Calculated properties

crystal  symmetry  method  bandgap pressure coefficient α$_P$ [meV/GPa]  calculated band-gap deformation potential dE_g/d ln V [eV]  calculated hydrostatic deformation potential of the lowest direct gap (dE/d ln V) [eV]  modulus of hydrostatic compression [GPa]
bismuthyl fluoride  Pbcm  r²SCAN  53.3  -3.20  -3.20  60.2